Relaxed structures from a DFT study of interstitial O near the interface of monoclinic HfO2(001) on amorphous SiO2

They can include metastable forms and reference structures, such as a clean host or a free molecule. Learned potentials proposed many of the starting structures, and made any amorphous part.

A periodic cell (Hf50O179Si39, charge -1, net moment 1 μB), relaxed in r2SCAN:
268
Lattice="11.4649 0 0 0.1224 11.5557 0 0 0 26.6217" pbc="T T T"
O 10.527 1.817 0.12
O 0.541 4.066 0.072
O 2.94 8.615 0.134
O 7.977 8.79 0.096
O 3.496 11.311 0.076
O 1.199 6.718 0.215
O 6.26 4.138 0.29
O 2.849 2.292 0.504
O 9.675 5.322 0.487
O 0.647 9.311 0.544
O 7.519 0.221 0.66
Hf 5.742 11.393 0.69
O 5.494 6.979 0.832
Hf 3.577 6.762 1.046
Hf 10.048 9.012 0.992
Hf 0.837 2.238 1.226
Hf 7.841 4.484 1.263
Hf 9.188 0.78 1.436
Hf 4.821 3.175 1.362
Hf 0.19 5.584 1.594
Hf 2.487 10.109 1.57
O 3.699 4.853 1.749
Hf 6.886 7.974 1.695
O 1.259 0.32 1.764
O 8.388 2.682 1.818
O 5.924 9.718 1.881
O 10.687 7.351 1.997
O 5.565 1.448 2.343
O 10.21 10.691 2.415
O 0.999 3.782 2.538
O 7.835 6.166 2.478
O 3.381 8.379 2.596
O 10.888 1.768 2.731
O 8.683 8.684 2.731
O 6.377 4.027 2.822
O 1.805 6.293 2.764
O 3.954 10.989 2.766
O 3.663 2.862 3.239
O 8.255 0.587 3.346
O 10.428 5.142 3.257
O 1.337 9.764 3.282
O 6.008 7.614 3.538
Hf 0.294 0.027 3.657
Hf 7.245 2.328 3.718
Hf 2.729 4.624 3.683
Hf 9.577 6.994 3.737
Hf 4.939 9.376 3.764
Hf 4.081 1.068 4.044
Hf 1.869 7.953 4.136
Hf 8.749 10.305 4.132
Hf 10.95 3.363 4.168
Hf 6.431 5.693 4.191
O 2.033 0.829 4.37
O 4.421 5.444 4.435
O 8.946 3.115 4.486
O 11.32 7.594 4.548
O 6.741 10.088 4.452
O 5.987 1.333 5.059
O 1.412 3.671 5.067
O 8.335 5.947 5.131
O 10.652 10.573 5.061
O 3.751 8.282 5.159
O 11.226 1.483 5.286
O 6.702 3.808 5.386
O 2.166 6.125 5.363
O 9.046 8.414 5.381
O 4.469 10.758 5.351
O 3.711 2.043 5.92
O 1.467 8.999 5.912
O 10.614 4.334 6.038
O 8.39 11.197 6.017
O 6.067 6.594 6.066
Hf 1.69 1.785 6.242
Hf 10.946 8.695 6.346
Hf 6.376 10.991 6.338
Hf 8.581 4.05 6.402
Hf 4.037 6.403 6.354
Hf 10.001 0.447 6.724
Hf 5.453 2.764 6.749
Hf 3.209 9.695 6.743
Hf 0.888 5.162 6.758
Hf 7.798 7.38 6.81
O 8.894 2.131 7.001
O 2.21 11.478 6.989
O 4.446 4.543 7.061
O 6.775 9.14 7.087
O 11.408 6.944 7.204
O 1.748 3.415 7.639
O 6.346 1.054 7.72
O 4.111 8.007 7.742
O 11.005 10.299 7.688
O 0.186 1.372 7.812
O 8.688 5.692 7.764
O 7.099 3.656 7.993
O 2.569 5.992 7.96
O 4.879 10.566 7.961
O 9.438 8.247 8.082
O 2.114 9.366 8.496
O 4.427 2.492 8.57
O 9.108 0.185 8.692
O 11.503 4.968 8.669
O 6.785 7.111 8.681
Hf 1.196 11.188 8.826
Hf 3.448 4.28 8.918
Hf 8.115 1.929 9.013
Hf 5.742 8.858 8.966
Hf 10.375 6.616 9.105
Hf 0.232 3.015 9.198
O 9.666 3.2 9.239
Hf 4.863 0.653 9.327
Hf 7.235 5.259 9.394
Hf 2.595 7.6 9.424
Hf 9.476 9.826 9.479
O 2.834 0.374 9.563
O 5.209 5.011 9.748
O 7.451 9.65 9.725
O 0.598 7.285 10.001
O 2.13 3.264 10.201
O 6.745 0.899 10.345
O 0.528 1.145 10.264
O 4.514 7.794 10.332
O 11.403 10.234 10.34
O 9.071 5.598 10.401
O 2.943 5.657 10.531
O 7.385 3.446 10.59
O 5.171 10.283 10.615
O 9.814 8.081 10.857
O 2.218 8.863 11.028
O 4.479 1.631 11.126
O 9.379 1.723 11.171
O 11.345 3.837 11.166
O 9.062 10.727 11.309
Hf 2.396 1.395 11.37
O 6.832 6.221 11.448
Hf 9.323 3.729 11.454
Hf 4.841 6.021 11.534
Hf 10.649 0.291 11.592
Hf 7.104 10.489 11.669
Hf 6.305 2.245 11.893
Hf 1.615 4.637 11.909
Hf 0.352 8.414 11.856
Hf 3.809 9.577 12.004
O 2.711 11.201 12.19
O 5.269 4.037 12.433
O 1.566 6.72 12.393
Hf 8.492 7.092 12.35
O 7.427 8.764 12.437
O 2.715 3.045 12.709
O 0.777 1.141 12.768
O 4.114 7.672 12.897
O 7.24 0.576 13.023
O 9.434 5.085 12.981
O 11.163 10.304 13.035
O 8.06 2.881 13.113
O 3.424 5.36 13.175
O 5.154 10.73 13.239
O 10.629 7.2 13.266
Si 4.081 3.526 13.468
Si 2.778 6.901 13.491
O 1.816 8.849 13.53
O 4.963 1.943 13.606
O 0.521 4.764 13.564
O 9.835 0.884 13.789
Si 8.294 1.485 13.898
Si 10.685 5.636 13.885
Si 4.715 0.415 14.239
O 8.008 6.879 14.329
Si 10.902 11.184 14.379
O 3.169 0.437 14.703
O 3.912 3.717 15.036
O 2.439 7.089 15.09
Si 1.713 8.569 15.128
O 0.615 0.011 15.26
O 9.887 10.428 15.364
O 7.884 1.607 15.461
O 10.499 5.385 15.486
O 5.6 0.363 15.596
O 0.225 8.528 15.748
Si 2.27 11.321 15.74
Si 8.002 7.122 15.9
O 2.544 9.726 15.891
Si 10.334 9.206 16.331
Si 6.553 1.406 16.384
O 6.561 7.606 16.441
O 9.086 8.239 16.356
Si 4.402 3.649 16.551
O 5.799 2.823 16.653
O 8.442 5.87 16.877
O 4.53 5.19 16.991
Si 10.002 5.462 17.02
O 2.426 0.393 17.184
O 3.233 2.937 17.408
O 4.293 7.792 17.599
O 11.016 6.539 17.737
Si 5.854 8.265 17.72
O 6.941 0.756 17.809
O 6.204 9.839 17.758
O 10.623 9.821 17.787
O 2.213 6.141 17.963
Si 3.818 6.271 17.957
O 10.077 4.179 18.053
Si 2.734 1.615 18.173
Si 0.813 6.351 18.743
Si 6.932 10.953 18.688
O 1.341 1.917 18.91
O 3.906 1.199 19.19
O 6.358 7.713 19.174
O 8.438 10.549 19.157
Si 10.058 10.456 19.155
O 10.651 0.335 19.363
O 4.438 5.915 19.418
Si 10.567 4.196 19.627
O 0.963 7.673 19.634
O 0.478 5.061 19.668
Si 0.222 1.422 19.961
O 5.966 11.165 19.979
Si 5.799 6.495 20.072
O 6.998 5.424 20.2
O 10.805 2.735 20.261
O 10.577 9.474 20.338
Si 4.705 0.652 20.476
O 1.739 10.006 20.484
O 9.492 4.892 20.613
Si 0.587 8.857 20.629
O 5.533 1.853 21.165
O 1.013 0.858 21.272
Si 8.07 5.001 21.339
O 3.698 11.548 21.461
O 5.353 6.903 21.581
Si 2.123 11.15 21.584
O 7.558 3.554 21.928
O 5.059 4.256 21.998
Si 6.048 2.986 22.181
O 0.595 8.341 22.162
O 8.152 6.156 22.503
Si 4.963 5.745 22.643
O 1.754 10.526 23.05
O 3.498 5.891 23.24
Si 0.792 9.26 23.475
O 5.952 2.325 23.67
O 6.001 5.82 23.882
Si 7.409 6.588 23.901
O 10.825 9.764 23.994
O 7.147 8.151 24.211
O 10.173 0.663 24.334
O 11.196 2.98 24.438
O 1.79 4.504 24.423
O 8.327 10.379 24.503
O 3.522 1.41 24.57
Si 3.255 5.115 24.65
O 10.839 5.539 24.749
O 1.413 8.364 24.65
Si 4.837 2.365 24.831
Si 9.851 10.732 24.823
O 4.257 3.861 24.919
Si 0.366 4.324 25.082
O 8.267 6.013 25.146
Si 11.109 1.594 25.22
Si 7.313 9.374 25.287
O 1.156 1.079 25.674
Si 9.758 6.234 25.733
O 5.994 10.178 25.716
O 3.467 6.125 25.828
Si 2.791 1.082 25.98
O 10.195 7.743 25.994
Si 1.437 8.204 26.246
O 5.304 1.795 26.296
O 10.019 10.75 26.437

A periodic cell (Hf50O179Si39, charge -1, net moment 1 μB), relaxed in r2SCAN:
268
Lattice="11.4649 0 0 0.1224 11.5557 0 0 0 26.6217" pbc="T T T"
O 10.511 1.829 0.115
O 0.536 4.075 0.067
O 2.916 8.628 0.128
O 7.961 8.813 0.105
O 3.477 11.318 0.081
O 1.18 6.729 0.212
O 6.222 4.15 0.291
O 2.822 2.297 0.51
O 9.664 5.319 0.503
O 0.624 9.317 0.54
O 7.493 0.234 0.65
Hf 5.716 11.401 0.693
O 5.47 6.993 0.82
Hf 3.554 6.771 1.03
Hf 10.027 9.02 0.992
Hf 0.814 2.24 1.226
Hf 7.811 4.49 1.254
Hf 9.163 0.787 1.426
Hf 4.789 3.184 1.369
Hf 0.167 5.588 1.593
Hf 2.459 10.111 1.568
O 3.666 4.864 1.75
Hf 6.861 7.982 1.691
O 1.234 0.323 1.769
O 8.357 2.687 1.811
O 5.899 9.726 1.885
O 10.665 7.357 2
O 5.536 1.452 2.352
O 10.181 10.696 2.411
O 0.969 3.783 2.542
O 7.804 6.17 2.47
O 3.35 8.379 2.592
O 10.86 1.765 2.734
O 8.657 8.684 2.732
O 6.348 4.03 2.818
O 1.77 6.293 2.773
O 3.924 10.988 2.77
O 3.625 2.862 3.241
O 8.216 0.582 3.328
O 10.396 5.138 3.251
O 1.305 9.76 3.28
O 5.972 7.61 3.53
Hf 0.262 0.023 3.658
Hf 7.206 2.32 3.708
Hf 2.692 4.624 3.688
Hf 9.547 6.992 3.732
Hf 4.906 9.373 3.764
Hf 4.047 1.066 4.044
Hf 1.838 7.951 4.136
Hf 8.718 10.309 4.127
Hf 10.918 3.363 4.167
Hf 6.391 5.696 4.184
O 2.001 0.817 4.382
O 4.385 5.435 4.441
O 8.913 3.095 4.483
O 6.711 10.078 4.457
O 11.29 7.584 4.553
O 5.949 1.328 5.057
O 1.38 3.661 5.082
O 8.294 5.944 5.12
O 10.616 10.568 5.056
O 3.718 8.271 5.159
O 11.199 1.479 5.302
O 6.661 3.799 5.381
O 2.128 6.113 5.373
O 9.015 8.409 5.383
O 4.436 10.75 5.352
O 3.675 2.039 5.92
O 1.433 8.996 5.911
O 10.572 4.351 6.011
O 8.352 11.231 5.997
O 6.029 6.589 6.063
Hf 1.659 1.765 6.252
Hf 10.917 8.677 6.346
Hf 6.34 10.985 6.337
Hf 8.537 4.051 6.376
Hf 3.998 6.385 6.364
Hf 9.967 0.438 6.73
Hf 5.411 2.754 6.749
Hf 3.18 9.677 6.747
Hf 0.85 5.136 6.764
Hf 7.761 7.37 6.807
O 8.91 2.164 7.039
O 2.196 11.47 7.007
O 4.419 4.534 7.077
O 6.75 9.139 7.087
O 11.388 6.924 7.217
O 6.31 1.048 7.717
O 1.735 3.396 7.664
O 4.075 7.984 7.747
O 10.966 10.291 7.668
O 8.648 5.67 7.758
O 0.169 1.353 7.854
O 7.075 3.642 7.989
O 2.521 5.96 7.978
O 4.835 10.556 7.958
O 9.408 8.223 8.074
O 2.08 9.342 8.495
O 4.385 2.471 8.575
O 11.382 4.88 8.648
O 9.021 0.144 8.653
O 6.749 7.101 8.674
Hf 1.171 11.158 8.838
Hf 3.423 4.262 8.945
Hf 8.005 1.879 8.989
Hf 5.706 8.849 8.965
Hf 10.35 6.603 9.105
Hf 0.313 2.977 9.249
Hf 4.766 0.635 9.359
O 9.679 3.056 9.355
Hf 7.184 5.253 9.395
Hf 2.555 7.575 9.441
Hf 9.424 9.801 9.461
O 2.764 0.337 9.638
O 5.177 4.995 9.748
O 7.418 9.616 9.726
O 0.57 7.244 9.987
O 6.672 0.878 10.327
O 0.517 1.126 10.335
O 2.127 3.228 10.257
O 11.356 10.215 10.284
O 9.044 5.554 10.385
O 4.486 7.779 10.351
O 7.346 3.435 10.565
O 2.916 5.63 10.55
O 5.152 10.254 10.583
O 9.781 8.061 10.847
O 9.295 1.729 10.925
O 2.196 8.83 11.043
O 4.41 1.599 11.158
O 11.309 3.818 11.191
O 9.01 10.743 11.292
Hf 9.28 3.769 11.472
O 6.808 6.186 11.456
Hf 10.614 0.229 11.555
Hf 2.302 1.258 11.553
Hf 4.803 5.981 11.566
Hf 7.045 10.476 11.674
Hf 6.25 2.233 11.871
Hf 0.327 8.404 11.895
Hf 1.593 4.597 11.963
Hf 3.852 9.47 11.992
O 2.857 11.098 12.236
O 5.209 4.007 12.424
O 1.531 6.678 12.405
Hf 8.46 7.096 12.362
O 7.384 8.745 12.416
O 2.657 2.955 12.794
O 0.568 0.904 12.897
O 4.136 7.572 12.918
O 11.245 10.198 12.939
O 7.211 0.594 12.993
O 8.067 2.858 13.022
O 9.397 5.092 13.001
O 3.358 5.304 13.189
O 5.29 10.658 13.181
O 10.611 7.191 13.269
Si 4.047 3.479 13.488
Si 2.734 6.897 13.516
O 9.812 0.904 13.577
O 5.004 1.917 13.612
O 0.469 4.735 13.59
O 1.935 8.732 13.561
Si 8.318 1.472 13.844
Si 10.655 5.639 13.907
Si 11.312 11.44 14.121
Si 4.884 0.346 14.199
O 8.019 6.907 14.332
O 3.37 0.324 14.717
O 3.933 3.685 15.054
O 2.432 7.013 15.139
Si 1.78 8.531 15.183
O 10.226 10.722 15.186
O 0.887 0.04 15.279
O 7.97 1.654 15.417
O 5.799 0.287 15.533
O 10.469 5.412 15.506
O 0.277 8.596 15.734
Si 2.487 11.254 15.789
Si 8.077 7.343 15.865
O 2.681 9.644 15.93
O 9.098 8.577 16.073
Si 10.422 9.467 16.15
Si 6.66 1.381 16.353
O 6.616 7.76 16.408
O 5.842 2.761 16.623
Si 4.457 3.609 16.555
O 4.633 5.148 16.988
O 8.569 6.215 16.959
Si 10.06 5.609 17.054
O 2.719 0.31 17.228
O 3.285 2.922 17.426
O 4.356 7.753 17.603
O 11.17 6.612 17.715
Si 5.89 8.299 17.729
O 10.612 9.975 17.673
O 7.034 0.751 17.792
O 6.162 9.884 17.816
O 2.319 6.073 17.984
Si 3.918 6.224 17.96
O 10.047 4.333 18.098
Si 2.814 1.588 18.191
Si 0.93 6.368 18.748
Si 6.964 10.974 18.706
O 1.344 1.808 18.8
Si 10.078 10.46 19.103
O 6.428 7.713 19.16
O 8.454 10.519 19.172
O 3.927 1.304 19.311
O 10.635 0.333 19.441
O 4.551 5.873 19.415
Si 10.605 4.255 19.646
O 1.14 7.681 19.643
O 0.524 5.104 19.68
Si 0.254 1.423 19.926
O 6.011 11.225 19.999
Si 5.886 6.5 20.073
O 10.872 2.766 20.188
O 7.098 5.45 20.239
O 10.636 9.401 20.202
Si 4.747 0.682 20.543
O 1.769 10.053 20.482
Si 0.651 8.868 20.59
O 9.576 4.897 20.718
O 1.08 0.917 21.245
O 5.598 1.848 21.257
Si 8.137 5.019 21.404
O 3.741 11.546 21.51
O 5.4 6.914 21.573
Si 2.151 11.188 21.59
O 7.604 3.58 21.995
O 5.098 4.269 22.003
O 0.6 8.383 22.135
Si 6.094 3.013 22.237
Si 4.979 5.763 22.631
O 8.188 6.175 22.569
O 1.735 10.566 23.049
O 3.505 5.903 23.209
Si 0.778 9.29 23.458
O 5.976 2.38 23.737
O 5.991 5.837 23.893
Si 7.398 6.601 23.938
O 10.803 9.778 23.98
O 7.135 8.166 24.23
O 10.157 0.676 24.332
O 11.205 2.985 24.432
O 1.757 4.571 24.401
O 8.307 10.399 24.506
O 3.517 1.423 24.577
Si 3.236 5.147 24.627
O 1.387 8.387 24.639
O 10.789 5.531 24.752
Si 9.835 10.745 24.817
Si 4.82 2.394 24.852
O 4.211 3.879 24.924
Si 0.35 4.34 25.077
Si 11.1 1.603 25.216
O 8.22 6.024 25.21
Si 7.296 9.395 25.294
O 1.142 1.078 25.675
O 5.971 10.191 25.72
O 3.452 6.16 25.804
Si 9.731 6.234 25.751
Si 2.777 1.089 25.981
O 10.172 7.744 25.999
Si 1.414 8.214 26.234
O 5.271 1.813 26.319
O 10.003 10.758 26.433

A periodic cell (Hf50O179Si39), relaxed in r2SCAN:
268
Lattice="11.4649 0 0 0.1224 11.5557 0 0 0 26.6217" pbc="T T T"
O 0.521 4.081 0.033
O 10.468 1.842 0.085
O 2.867 8.641 0.078
O 7.919 8.856 0.112
O 3.425 11.313 0.08
O 1.165 6.725 0.196
O 6.101 4.159 0.282
O 2.748 2.289 0.491
O 9.636 5.282 0.545
O 0.569 9.303 0.497
O 7.43 0.26 0.604
O 5.45 7.011 0.731
Hf 5.655 11.411 0.674
Hf 3.54 6.778 0.919
Hf 9.973 9.02 0.966
Hf 0.753 2.233 1.207
Hf 7.715 4.5 1.214
Hf 9.097 0.798 1.388
Hf 4.686 3.189 1.37
Hf 2.382 10.094 1.541
Hf 0.114 5.581 1.576
O 3.576 4.903 1.734
Hf 6.8 7.996 1.671
O 1.163 0.312 1.762
O 8.275 2.699 1.786
O 5.821 9.732 1.874
O 10.61 7.357 1.988
O 5.442 1.447 2.346
O 7.721 6.167 2.445
O 10.101 10.695 2.383
O 0.885 3.77 2.529
O 3.263 8.348 2.553
O 10.784 1.749 2.725
O 8.591 8.674 2.709
O 6.263 4.026 2.805
O 1.642 6.27 2.827
O 3.825 10.966 2.773
O 3.512 2.853 3.216
O 10.31 5.123 3.23
O 8.112 0.567 3.27
O 1.219 9.736 3.261
O 5.861 7.583 3.482
Hf 0.185 0.004 3.64
Hf 7.11 2.301 3.674
Hf 2.592 4.62 3.69
Hf 9.468 6.973 3.696
Hf 4.805 9.351 3.741
Hf 3.942 1.055 4.021
Hf 10.828 3.357 4.142
Hf 1.747 7.933 4.121
Hf 8.636 10.308 4.084
Hf 6.288 5.689 4.159
O 1.904 0.79 4.397
O 6.624 10.036 4.444
O 8.822 3.042 4.491
O 4.292 5.39 4.465
O 11.198 7.565 4.55
O 5.834 1.319 5.021
O 10.518 10.553 5.031
O 1.279 3.638 5.086
O 8.191 5.933 5.099
O 3.619 8.251 5.149
O 11.117 1.472 5.326
O 8.915 8.393 5.348
O 4.343 10.726 5.344
O 6.567 3.785 5.378
O 2.038 6.079 5.418
O 3.56 2.044 5.895
O 10.466 4.383 5.95
O 1.333 8.974 5.915
O 8.251 11.304 5.917
O 5.924 6.592 6.038
Hf 1.558 1.735 6.28
Hf 8.445 4.059 6.336
Hf 10.816 8.632 6.319
Hf 6.248 10.966 6.289
Hf 3.9 6.345 6.38
Hf 9.873 0.43 6.7
Hf 5.277 2.753 6.715
Hf 3.078 9.647 6.74
Hf 0.748 5.054 6.77
Hf 7.667 7.351 6.768
O 2.104 11.441 7.029
O 8.938 2.246 7.126
O 4.32 4.527 7.138
O 6.687 9.131 7.094
O 11.295 6.86 7.211
O 10.847 10.286 7.628
O 6.177 1.048 7.65
O 1.614 3.353 7.693
O 8.539 5.655 7.75
O 3.972 7.947 7.756
O 0.066 1.293 7.942
O 4.75 10.514 7.929
O 6.974 3.626 7.995
O 9.323 8.204 7.99
O 2.404 5.908 8.061
O 8.793 0.099 8.516
O 4.239 2.424 8.535
O 1.981 9.291 8.517
O 11.115 4.709 8.606
O 6.622 7.031 8.656
Hf 7.881 1.89 8.908
Hf 5.625 8.804 8.935
Hf 1.062 11.115 8.868
Hf 3.254 4.189 9.006
Hf 10.21 6.514 9.007
Hf 4.681 0.597 9.283
Hf 9.353 9.846 9.324
Hf 0.128 2.899 9.378
Hf 7.029 5.21 9.426
Hf 2.449 7.534 9.456
O 2.684 0.24 9.656
O 7.37 9.495 9.737
O 5.029 4.876 9.85
O 9.588 2.472 9.879
O 0.474 7.101 9.928
O 6.58 0.84 10.25
O 11.23 10.116 10.184
O 1.983 3.124 10.276
O 8.918 5.447 10.395
O 4.372 7.729 10.378
O 0.423 0.98 10.526
O 5.123 10.218 10.512
O 7.31 3.319 10.559
O 9.631 7.961 10.638
O 2.75 5.576 10.704
O 4.305 1.609 11.066
O 2.066 8.792 11.14
O 8.948 10.927 11.135
O 11.209 3.855 11.265
O 6.639 6.16 11.43
Hf 2.284 1.232 11.508
Hf 9.184 3.648 11.629
Hf 4.625 5.909 11.624
Hf 7.045 10.416 11.613
Hf 0.096 8.253 11.71
Hf 6.116 2.178 11.801
Hf 10.735 11.535 11.818
Hf 3.815 9.47 11.898
Hf 8.429 7.041 12.068
Hf 1.408 4.648 12.253
O 3 11.149 12.333
O 7.502 8.716 12.436
O 5.004 3.84 12.492
O 1.381 6.832 12.692
O 11.022 9.85 12.702
O 9.633 1.654 12.785
O 2.536 2.881 12.82
O 7.208 0.628 12.877
O 9.002 5.137 13.017
O 3.943 7.744 13.017
O 0.691 0.679 13.125
O 7.604 3.034 13.071
O 10.358 7.161 13.05
O 5.442 10.485 13.078
O 3.344 5.423 13.306
Si 3.98 3.082 13.534
O 4.783 1.576 13.598
Si 8.247 1.661 13.645
O 11.26 4.786 13.584
Si 2.697 6.879 13.657
Si 9.982 5.892 14.145
Si 5.03 0.029 14.233
O 1.088 4.67 14.258
O 1.595 9.838 14.284
Si 0.852 11.322 14.45
O 8.593 6.85 14.646
O 10.802 11.077 15.035
O 3.851 3.456 15.059
O 2.315 7.436 15.133
O 3.925 11.016 15.075
O 8.213 1.633 15.269
O 6.139 0.213 15.384
Si 1.606 8.826 15.568
O 1.545 0.449 15.698
O 10.355 5.402 15.688
O 8.962 9.245 15.754
Si 8.438 7.72 16
O 11.513 8.688 15.986
Si 10.404 9.891 16.07
Si 6.893 1.357 16.224
Si 2.911 11.148 16.308
O 5.998 2.712 16.404
Si 4.604 3.559 16.469
O 6.906 7.742 16.472
O 4.792 5.143 16.713
O 2.43 9.639 16.717
Si 10.38 5.895 17.226
O 9.261 7.074 17.256
O 10.419 10.531 17.537
O 3.459 0.344 17.557
O 3.564 2.986 17.556
O 0.367 6.508 17.587
O 7.223 0.773 17.694
O 4.672 7.676 17.661
Si 6.177 8.284 17.805
O 6.412 9.872 17.836
Si 4.329 6.105 17.933
O 2.782 5.942 18.286
Si 3.13 1.691 18.403
O 10.113 4.766 18.395
Si 7.092 11.063 18.702
O 1.56 1.685 18.761
Si 1.353 6.386 18.854
Si 10.153 10.662 19.113
O 5.217 5.582 19.178
O 6.742 7.717 19.23
O 8.541 10.696 19.349
O 10.774 0.442 19.623
O 1.47 7.795 19.616
O 4.055 1.706 19.711
Si 10.828 4.45 19.847
O 0.752 5.285 19.876
O 10.841 9.415 19.892
O 6.002 11.335 19.865
Si 0.473 1.508 19.956
O 11.164 2.903 20.106
Si 6.268 6.416 20.066
O 7.533 5.491 20.393
Si 0.821 8.971 20.487
O 1.892 10.198 20.479
Si 4.909 0.764 20.698
O 9.909 4.878 21.112
O 1.298 1.056 21.299
O 5.96 1.693 21.492
O 5.491 6.78 21.453
Si 2.29 11.268 21.646
O 3.902 11.551 21.608
Si 8.412 5.027 21.665
O 5.256 4.16 21.95
O 0.613 8.51 22.031
O 7.793 3.608 22.221
Si 6.293 2.988 22.379
Si 5.044 5.661 22.535
O 8.329 6.198 22.803
O 3.543 5.796 23.057
O 1.786 10.607 23.063
Si 0.782 9.342 23.407
O 5.986 5.787 23.848
O 6.038 2.46 23.898
O 10.805 9.83 23.932
Si 7.356 6.583 24.057
O 10.093 0.701 24.313
O 1.664 4.733 24.333
O 7.054 8.143 24.295
O 11.241 2.973 24.393
Si 3.193 5.177 24.525
O 8.282 10.367 24.469
O 3.502 1.41 24.57
O 1.33 8.38 24.585
O 10.642 5.47 24.754
Si 9.803 10.753 24.782
Si 4.774 2.419 24.883
O 4.088 3.871 24.899
Si 0.304 4.359 25.048
Si 11.069 1.604 25.187
Si 7.253 9.415 25.295
O 8.078 6.008 25.402
O 1.097 1.042 25.651
O 3.449 6.225 25.672
O 5.928 10.219 25.699
Si 9.65 6.197 25.798
Si 2.729 1.077 25.961
O 10.105 7.711 25.995
Si 1.367 8.208 26.184
O 5.181 1.825 26.356
O 9.961 10.76 26.401
